Simulation summary

crystal  space group  functional  formation enthalpy [eV/atom]
AgScTe2  P3m1  r2SCAN+rVV10  -0.88